First-principles data

formula & space group & system & method & result \\
\hline
orthorhombic TaCoB$_2$ & Pnma & - & DFT-r2SCAN & bulk modulus B$_0$ 314 GPa \\
tetragonal HfTiAl$_2$ & I4/mmm & - & DFT-r2SCAN & ΔH$_f$ -0.41 eV atom⁻¹ \\
tetragonal HfNi$_3$ & I4/mmm & - & DFT-r2SCAN & modulus of rigidity 86 GPa; Young's modulus of elasticity 226 GPa \\
trigonal TiTa$_{35}$InSi$_{17}$C$_{18}$ & P3m1 & (0001) slab & DFT-r2SCAN & E$_{surf}$ 2.60 J m-2 \\
tetragonal ThNTe & P4/nmm & - & DFT-r2SCAN & ΔH$_f$ -1.55 eV atom⁻¹ \\
orthorhombic NaIn$_3$Se$_3$ & Pnnm & - & r2SCAN+rVV10 & shallow-donor binding energy in the hydrogenic effective-mass approximation 13.6 meV; a$_B$* of a hydrogen-like donor 29.5 Å; static relative permittivity ε$_r$ screening a point charge 17.8 \\
Be2Ga5P5Se2 & R3m & - & HSE06 with spin-orbit coupling where it matters, averaged at 300 K, over all directions & avg. m$_h$* at the HSE06 level 0.74 m_0 \\
tetragonal Y$_2$Sc$_2$SnSiO & P4/nmm & - & DFT-r2SCAN & bulk modulus B$_0$ 88 GPa \\
rhombohedral Al$_3$CrO$_6$ & R3 & - & r2SCAN+U & modulus of rigidity 152 GPa; Young's modulus of elasticity 380 GPa \\
triclinic Rb$_6$Fe$_6$SnSi$_{17}$O$_{48}$ & P1 & - & r2SCAN+U & modulus of rigidity 22 GPa; Young's modulus of elasticity 57 GPa \\
tetragonal RbKSn$_2$ & I4$_1$/acd & (001) slab & r2SCAN+rVV10 & E$_{surf}$ 0.33 J m-2 \\
orthorhombic Ba$_2$LaIn$_4$B$_4$N$_4$ & Fmm2 & - & DFT-r2SCAN & magnetic moment 0.00 μ_B/atom \\